DFT results

Within r2SCAN, a (110)-oriented Cr4Si7Zr4 surface (space group I4/mmm) (0.5 Si (out of 3 Si) termination above half a layer of Cr, 2.5 Si (out of 3 Si) and 2 Si) is found to have a surface formation energy of 1.89 J/m^2.

a (101)-oriented AuCaMg surface (space group Pnma) (CaAu termination above Ca) was studied in r2SCAN, where its surface formation energy equals 0.75 J/m^2.

Within r2SCAN, a (103)-oriented AlCa6Mg surface (space group I4/mmm) (half a layer of Mg termination above Ca) is found to have a surface formation energy of 0.58 J/m^2.

a (-113)-oriented Co13Fe2 surface (space group P-1) (Co13Fe2 termination above Co13Fe2) was studied in r2SCAN, where its surface formation energy equals 2.43 J/m^2.